When a Ni atom occupying a C lattice site (Ni_C) in 3C-SiC (defect conc. 1E20/cm³, charge 0) is calculated with PBEsol (partly with r2SCAN force constants) + T-matrix and Boltzmann transport (remark: the same calculation in r2SCAN missed its lab check; may not be converged in the phonon mesh; from a small supercell, whose images affect the defect strongly; the force constants are rough), the lattice thermal conductivity at 300 K (free paths limited by boundaries to 20 nm) is 25.4 W/(m K), the lattice thermal conductivity at 300 K (free paths limited by boundaries to 100 nm) is 47.0 W/(m K) and the lattice thermal conductivity at 300 K (free paths limited by boundaries to 1000 nm) is 63.8 W/(m K).

We ran r²SCAN on InGaZnO₄:Ce (R3m, 25% substitution on the Ga site, [Ce] = 3.1×10²¹ cm⁻³) (layered Ga/Zn ordering, periodically repeated neutral impurities, r2SCAN lattice of the pure host crystal, spin-orbit coupling not included) (remark: not checked against measurements; its carriers are neither clearly free nor bound) and found that its mean energy of the lowest minority-spin Ce f level in the conduction band (above the valence band edge) is 3.87 eV, its bottom of the lowest minority-spin Ce f level in the conduction band (above the valence band edge) is 3.55 eV, its top of the lowest minority-spin Ce f level in the conduction band (above the valence band edge) is 3.95 eV, its filling of the lowest minority-spin Ce f level in the conduction band is 0.0 % and its share on Ce of the lowest minority-spin Ce f level in the conduction band is 76 %.

When In-doped wurtzite Al₀.₆₇Sc₀.₃₃N with In on 12.5% of cation sites (0 GPa, Al₂₆Sc₁₆In₆N₄₈ quasirandom supercell, single configuration, one polar domain) is calculated with PBEsol (remark: not checked against measurements), the elastic constant C11 is 275 GPa, the elastic constant C12 is 142 GPa, the elastic constant C13 is 126 GPa, the elastic constant C33 is 191 GPa and the elastic constant C44 is 85 GPa.

We ran BEEF-vdW on rescaled rev-vdW-DF2 geometries on the Cl_Si defect 4.4 Å beneath the Co/Si-terminated (100) surface of CoSi (remark: the same calculation in rev-vdW-DF2 missed its lab check on pure metals; the clean slab may be magnetic; run without spin, though it may be magnetic) and found that its substitution energy (Cl taken from gaseous HCl minus ½ H2, Si returned to solid Si) is 5.22 eV.

When gaseous Hf(EtCp)(NMe2)⁻ (doublet, anion of: (dimethylamido)(ethylcyclopentadienyl)hafnium) is calculated with r2SCAN-D4//ωB97X-D3(BJ), the electronic energy of the quartet relative to the doublet is 0.17 eV.

We ran r2SCAN+rVV10//rev-vdW-DF2 on MoI₃ adsorbed on the Si-terminated (101̄1) surface of hexagonal MoSi₂ (remark: the same calculation in rev-vdW-DF2 missed its lab check; the surface itself rearranges; some starts fell apart, so it may be short-lived) and found that its adsorption energy (negative if bound) is -4.40 eV and its formation energy (against Mo(s), HI(g) and H2(g)) is -3.99 eV.

We ran r2SCAN-D4//ωB97X-D3(BJ) on the gas-phase dissociative electron attachment e⁻ + BH2(OH) → BH2 + OH⁻ (remark: not checked against measurements) and found that its thermochemical threshold energy at 0 K is 4.64 eV.

We ran B2GP-PLYP-D3(BJ)//ωB97X-D3(BJ) on dissociative electron attachment to gas-phase ZnCl₂(AsH₃) producing ZnCl₂⁻ and AsH₃ (remark: not checked against measurements) and found that its thermochemical threshold energy at 0 K is -0.73 eV.

When the reaction [C4H9S]* + MoCl5 → Cl* + [C4H9S]MoCl4 at a full inhibitor layer of butanethiol (bound by BuSH + OH* → C4H9S* + H2O; 5.7 per nm²), less one molecule per cell, on wurtzite-type CoO(0001) surface with a bridging OH coverage of 5.7 nm⁻² (model of the native oxide of Co) (1.40 nm² supercell, gas pressure 10 Pa) is calculated with transition-state theory on rev-vdW-DF2//r2SCAN+rVV10 (remark: not checked against measurements; from a constrained structure, not a true saddle; in the adsorbed product the ligand only bridges to the surface; its electronic state is in doubt; other bonds change too; the adsorbed precursor is ionized, so this holds only at about one per cell; the top may be a constrained point on the way into the layer; this method nearly closes the oxide's gap; with estimated vibrations), the log10 of the net rate per site in s⁻¹, ignoring competing reactions (250 °C) is -6.0, the log10 of the net rate per site in s⁻¹, ignoring competing reactions (400 °C) is -4.8 and the log10 of the net rate per site in s⁻¹, ignoring competing reactions (550 °C) is -3.9.

We ran r2SCAN+rVV10 on the band of the O-H stretch of hydrogen-bonded OH bonded to Si (the lower in wavenumber of 2 such; one mode per cell) at the reacting site after the step O-SiH3* + H2O → O-SiH2(OH)* + H2 (earlier: SiH3(NiPr2) binds at O-H and loses NiPr2 as HNiPr2) on α-cristobalite SiO₂(101) surface with 4.9 single silanol groups per nm² (A_cell = 1.6 nm²) (remark: such values missed their lab check in r2SCAN+rVV10; the product may have lower forms) and found that its harmonic wavenumber is 3431 cm-1 and its harmonic wavenumber with D in place of H is 2503 cm-1.

We ran transition-state theory on HSE06-D3(BJ)//r2SCAN+rVV10 on the reaction O-H* + HfCp2Cl2 → O-Hf(C5H5)2Cl* + HCl (HfCp2Cl2 = dichlorobis(cyclopentadienyl)hafnium) at a full inhibitor layer of aniline (bound by aniline + OH* → C6H6N* + H2O; 4.2 per nm²) on a-HfO₂ (6.7 OH/nm²) (1.19 nm² supercell, gas pressure 10 Pa) (remark: not checked against measurements; from a constrained structure, not a true saddle; one patch of a glass that a learned potential made; the final products' energy is unknown; with estimated vibrations) and found that its log10 of the net rate per site in s⁻¹, ignoring competing reactions (150 °C) is -44.3, its log10 of the net rate per site in s⁻¹, ignoring competing reactions (250 °C) is -35.9 and its log10 of the net rate per site in s⁻¹, ignoring competing reactions (350 °C) is -30.2.

We ran CCSD(T)//ωB97X-D3(BJ) on dissociative attachment (e + SCl → S + Cl⁻, gas phase) (remark: not checked against measurements) and found that its thermochemical threshold energy at 0 K is -0.72 eV.

We ran rev-vdW-DF2 on Al(acac)(CH3) adsorbed on Cu(111) (acac: acetylacetonate) and found that its net Bader charge on the adsorbate is 0.43 e, its work function change on adsorption (one adsorbate per 0.9 nm²) is -0.94 eV and its highest harmonic wavenumber of the adsorbate is 3116 cm-1.

We ran transition-state theory on rev-vdW-DF2//r2SCAN+rVV10 on the reaction NH2* + H* → NH3(g) (recombinative desorption) at two neighbouring top atoms (Ga-NH2 and Ga-H) on otherwise H-covered GaN(0001), with one Mg atom in the nearest like top site that isn't bonded to the site (H on three top atoms in four, 1.05 nm² cell) (remark: r2SCAN+rVV10 missed its lab check on barriers; the products lie above the transition state; the surface rearranged as it relaxed) and found that its log10 of the rate constant of crossing the barrier in s⁻¹ (700 °C) is 11.7, its log10 of the rate constant of crossing the barrier in s⁻¹ (900 °C) is 12.1 and its log10 of the rate constant of crossing the barrier in s⁻¹ (1100 °C) is 12.3.

When an In atom (with a share of the trapped electrons; neighbours O at 2.14, 2.16, 2.28 and 2.60 Å; nearest metal In at 2.84 Å; 4.36 Å from the defect) at interstitial H (charge -1; as a hydroxyl; nearest metals Ga at 2.4 Å, In at 2.5 Å, In at 2.6 Å, Zn at 2.7 Å and In at 3.0 Å) in amorphous In-Ga-Zn oxide (In:Ga:Zn = 2:1:1) is calculated with HSE06 on r2SCAN geometries (remark: such values missed their lab check, which had only other elements; a learned potential made the glass; it may ionize in a larger cell; metals trap two of the electrons, and in HSE06 such forms are almost never as stable as charge +1), the quadrupole coupling C_Q of ¹¹⁵In is -387 MHz and the field-gradient asymmetry η is 0.54.

When an O atom (bonded to 1 Ga and 2 Zn; to 1 In, 1 Ga and 2 Zn without the defect; 3.94 Å from the defect) at an O vacancy (charge +2; the missing O was bonded to 1 In and 3 Zn; nearest metals Zn at 2.2 Å, In at 2.4 Å, Zn at 2.8 Å, Ga at 3.0 Å and Zn at 3.0 Å) in amorphous In-Ga-Zn oxide (In:Ga:Zn = 1:3:6) is calculated with r²SCAN (remark: such values missed their lab check; a learned potential made the glass), the quadrupole coupling C_Q of ¹⁷O is 3.11 MHz and the field-gradient asymmetry η is 0.55.

When an O atom (bonded to 2 In and 1 Ga; 3.21 Å from the defect) at interstitial H (charge -1; as H on metal; nearest metals In at 1.7 Å, In at 3.1 Å, In at 3.2 Å, Ga at 3.4 Å and Ga at 3.5 Å) in amorphous In-Ga-Zn oxide (In:Ga:Zn = 2:2:1) is calculated with r²SCAN (remark: such values missed their lab check; a learned potential made the glass; usually not the lowest form at this charge; includes a lasting rearrangement of the glass), the quadrupole coupling C_Q of ¹⁷O is 5.07 MHz and the field-gradient asymmetry η is 0.43.

We ran r2SCAN ΔSCF on r2SCAN+rVV10 geometries on a C atom (in C5H5Ru; bonded to H, 2 C and Ru; one of 5 alike) of the adsorbed product of the step RuCp2 → Ru(C5H5)* + C5H5* on bare Ru(0001) slab (coverage = 0.99/nm2) (remark: not checked against measurements; the product may have lower forms) and found that its core-level C 1s binding-energy shift (relative to C bonded to H, 2 C and Ru in gaseous RuCp2, after adding the adsorbate-free surface's work function) is -0.51 eV, its initial-state part of the C 1s shift (relative to C bonded to H, 2 C and Ru in gaseous RuCp2, after adding the adsorbate-free surface's work function) is 1.67 eV and its final-state (screening) part of the C 1s shift (relative to C bonded to H, 2 C and Ru in gaseous RuCp2, after adding the adsorbate-free surface's work function) is -2.18 eV.

We ran rev-vdW-DF2 on the band of the antisymmetric Al-O stretch of OH bonded to three Al (mixed with the skeletal bend at OH bonded to three Al; motion of the slab's own bonds; 7 modes per cell) on chlorinated α-Al2O3(0001), with 5.1 terminal Cl and 5.1 bridging OH per nm² (A_cell = 1.4 nm²) (remark: not checked against measurements) and found that its infrared intensity (per cell, field normal to the surface) is 53 km/mol.

We ran B2GP-PLYP-D3(BJ)//ωB97X-D3(BJ) on the gas-phase dissociation GeMeBr → GeMe + Br (remark: not checked against measurements) and found that its bond dissociation energy at 0 K is 3.58 eV.

We ran HSE06 ΔSCF on r2SCAN geometries on Al on N's site in wurtzite AlN in P63mc (charge -2, atom: Al with 5 Al at 2.22 to 2.76 Å, part of the defect) (remark: such values missed their lab check, which had only other elements) and found that its core-level Al 2p binding-energy shift (relative to the perfect crystal) is -6.50 eV.

We ran r2SCAN+rVV10 on a shorted PbTiO₃-based FeCAP (P4mm phase, (001) orientation) with Pt(001) electrodes (17 cation planes thick, ending in TiO2, fcc Pt strained to fit the film, abrupt single-domain model, with Hf in place of all the outermost cations at its top interface, polarized toward the top interface, planes counted from the interface that the polarization points away from) (remark: not checked against measurements) and found that its density of states at the Fermi level in cation plane 7 is 9.4e-07 per eV per cation, its density of states at the Fermi level in cation plane 8 is 3.7e-07 per eV per cation, its density of states at the Fermi level in cation plane 9 is 1.9e-07 per eV per cation, its density of states at the Fermi level in cation plane 10 is 8.2e-07 per eV per cation, its density of states at the Fermi level in cation plane 11 is 3.5e-06 per eV per cation and its density of states at the Fermi level in cation plane 12 is 1.3e-05 per eV per cation.

When an O vacancy holding one H in amorphous Ga-Zn oxide (Ga:Zn = 1:2) (charge 0, with H bonded to Ga at 1.58 Å, and 2.70 Å from the nearest O) is calculated with r²SCAN (remark: a learned potential made the glass), the Bader charge of H is -0.44 e.

When S_Ge in free-standing puckered monolayer GeS is calculated with dielectric-dependent range-separated hybrid r2SCAN (remark: an unsure charge correction; a charge is only barely stable; such values missed their lab check), the transition level above valence band (+2/+1) is 0.45 eV, the transition level below conduction band (+2/+1) is 3.01 eV and the transition level relative to the vacuum level (+2/+1) is -5.69 eV.

We ran harmonic transition-state theory on rev-vdW-DF2 on the reaction of adsorbed cyclo[C(CC)CHCH(O)CHCHCH] with adsorbed O to adsorbed cyclo[C(CC)CCH(O)CHCHCH] and OH on Mo(111) (remark: this method missed its lab check on barriers) and found that its log10 of the forward rate constant in s⁻¹ (200 °C, per site at unit coverages) is -2.2, its log10 of the forward rate constant in s⁻¹ (300 °C, per site at unit coverages) is 0.4, its log10 of the forward rate constant in s⁻¹ (400 °C, per site at unit coverages) is 2.3 and its log10 of the backward rate constant in s⁻¹ (300 °C, per site at unit coverages) is 2.8.

When yttrium and silicon co-doped monoclinic HfO₂ (P21/c) on 6.25% and 3.12% of cation sites respectively, with 1.56% of O sites vacant for charge compensation (σ = 0, single SQS configuration, Hf₂₉Y₂SiO₆₃) is calculated with HSE06 (remark: not checked against measurements), the calculated band gap (counting any defect levels) is 5.67 eV.

When P42/nmc-phase Hf₀.₅Zr₀.₅O₂ whose cation sites are 18.8% Er and whose O sites are 4.69% vacant, the vacancies compensating the dopant (σ = 0, single SQS configuration, Hf₁₃Zr₁₃Er₆O₆₁) is calculated with r2SCAN+rVV10 (remark: not checked against measurements; the tetragonal cell is distorted, and is tetragonal only on average; nearer to cubic than to tetragonal; 4f levels left out), the calculated band gap (counting any defect levels) is 4.39 eV.

We ran RPBE//rev-vdW-DF2 on CH₃CC on CsCl-type RuSi(110) terminated by both Ru and Si (remark: the same calculation in rev-vdW-DF2 missed its lab check) and found that its formation energy (against CH4(g) and H2(g)) is 4.54 eV.

We ran r2SCAN + spin-orbit coupling + Boltzmann transport with a constant mean free path on full-Heusler LuPd₂Sn (r2SCAN-optimized geometry) (remark: the same calculation in r2SCAN missed its lab check) and found that its ordinary weak-field Hall coefficient at 295 K (negative if electron-like) is 3.45 ×10⁻¹⁰ m³/C.

When a Si atom (bonded to 3 O at 1.62 to 1.65 Å; 1.9 Å from the defect's centre; 6.4 Å into the amorphous SiO2 from the interface) at an O vacancy (charge +1; spin moment 1 μB; 5.9 Å into the amorphous SiO2 from the interface) in a stack of all-amorphous Al₂O₃-on-SiO₂ stack is calculated with HSE06 (remark: one small model of the interface), the intrinsic-atomic-orbital (IAO) charge of Si (ground state) is 1.39 e.

We ran optB88-vdW//rev-vdW-DF2 on CNH₂(ads) on RhAl(110) with Al/Rh termination (remark: the same calculation in rev-vdW-DF2 missed its lab check) and found that its formation energy (against CH4(g), NH3(g) and H2(g)) is 1.52 eV.

When an In atom (bonded to 5 O; 3.67 Å from the defect) at interstitial H (charge -1; as a hydroxyl; nearest metals In at 2.9 Å, In at 2.9 Å, In at 2.9 Å, In at 3.0 Å and In at 3.0 Å) in In₂O₃ with an amorphous structure is calculated with LAK on r2SCAN geometries (remark: such values missed their lab check, which had only other elements; a learned potential made the glass; it may ionize in a larger cell; metals trap two of the electrons, and in HSE06 such forms are almost never as stable as charge +1; includes a lasting rearrangement of the glass), the quadrupole coupling C_Q of ¹¹⁵In is 118 MHz.